{"compound": "wurtzite zinc oxide", "space_group": "P63mc", "system": "Va_{Zn}-In_{Zn}, charge 0, spin 1/2, about C1 symmetry, nucleus: Zn with 4 O at 1.96 to 1.98 Å, 4.8 Å from the atom with the most spin", "method": "r²SCAN on HSE06 geometries", "remark": "the isotropic part lacks core polarization", "a_iso(⁶⁷Zn) [MHz]": -3.54, "⁶⁷Zn anisotropic hyperfine constant b (A∥ = a + 2b) [MHz]": 0.46}